First-principles data

Calculations on the second transition state in the aqueous cleavage of the Si-O bond of Si(CH2NH2)(OH)2-OSiH3 (a cluster model of a low-k film or a silane's monolayer) by H3PO4 (3 further explicit waters, etchant at 1 mol/L, associative path; at this point: Si-O breaks and H transfer) with ωB97M-V/SMD//B3LYP-D4 yield a Wiberg bond index of the Si–O bond to the leaving group of 0.38, an intrinsic atomic orbital partial charge on the central silicon atom of 1.78 e and an IAO atomic charge on the departing O atom of -0.89 e.

Calculations on a C atom (in C13H17HfO; bonded to 3 C and Hf; one of 2 alike) of the adsorbed product of the step O-H* + Hf(MeCp)2Me(OMe) → O-Hf(MeCp)2(OMe)* + CH4 on (-111)-oriented monoclinic HfO2 after surface hydroxylation (2.3 × 10¹⁴ terminal and 2.3 × 10¹⁴ bridging OH groups/cm²) (coverage 0.76 per nm²) with HSE06 ΔSCF on r2SCAN+rVV10 geometries (remark: not checked against measurements; the product may have lower forms) yield a core-level C 1s binding-energy shift (relative to C bonded to 3 C and Hf in gaseous Hf(MeCp)2Me(OMe)) of -0.06 eV.